Calculated properties

- Pt3S2Se4 (space group P3m1), Br substituting for Se (site 4 of 4), 3.57% Br: PBE+D3(BJ) cell parameter a 3.711 Å, c 14.32 Å, average distance from the dopant site to its 3 nearest neighbors 2.608 Å, volume change per atom 0.535 %
- (001) Ru<sub>2</sub>Pt surface (space group Immm, #71), film 16.5 angstroms in thickness: DFT (PBE) average nearest-neighbor distance ⟨d<sub>NN</sub>⟩ 2.654 Å, geometric slab thickness excluding atomic radii 14.79 Å, min. internuclear distance 2.619 Å
- SnMoS4 (space group P-6m2), neutral Mo vacancy, under +2.4% of biaxial strain in the (0001) plane, 24-atom cell: rev-vdW-DF2 average outward movement of the atoms coordinating the defect site 0.152 Å, displacement d<sub>max</sub> of the most displaced host atom 0.171 Å
- (100) ordered Hf<sub>0.5</sub>Ti<sub>0.5</sub>O<sub>2</sub> surface (space group C2/m, #12), film 10.2 angstroms in thickness: MACE-MPA-0 (machine-learned potential) γ<sub>surf</sub> 0.9 J/m^2
- Cd6TeSSe4 (space group Cm): DFT (PBE) calculated VBM–CBM gap 0.4 eV
- BiSb<sub>3</sub>SeTe<sub>5</sub> (space group Cm, #8): DFT (PBE) min. internuclear distance 2.767 Å
- Ta<sub>5</sub>Si<sub>3</sub> (space group Fmmm, #69), point defect Ge<sub>Si</sub> (10-fold site), sublattice concentration 1/12: optB88-vdW average DOS within approximately ±0.4 eV of the Fermi level 0.347 states/eV per atom
- alpha-MoSi<sub>2</sub> (space group I4/mmm, #139), point defect Ga<sub>Si</sub>, sublattice concentration 1/18: DFT (PBE) energy of substitution 0.7 eV
- ordered Zr<sub>0.5</sub>Ti<sub>0.5</sub>N (space group R-3m, #166), neutral point defect Ti<sub>Zr</sub>, 28-atom cell, chemical potentials of the pure elements: DFT (PBE) (remark: doubtful: it includes the strain energy of another functional's geometry) energy of formation 0.0 eV
- Mg4TeSe3 (space group P-43m), As substituting for Se, 1 in 12: TPSS (remark: doubtful: it includes the strain energy of another functional's geometry) energy of substitution 2.9 eV
- (001) pyrite-type PtP<sub>2</sub> surface (space group Pa-3, #205), film 5.7 angstroms in thickness: hybrid DFT (HSE06) calculated VBM–CBM gap 1.0 eV
- ordered CdSe<sub>0.5</sub>Te<sub>0.5</sub> (space group P3m1, #156): DFT (PBEsol) average volume per atom 31 Å3/atom